BiGa6Ca3Sb2 (space group C2/m, monoclinic) / r2SCAN / average volume per atom 23.6 Å^3/atom
InCu2Ca (space group Fm-3m, cubic) / PBEsol / average volume per atom 17.9 Å^3/atom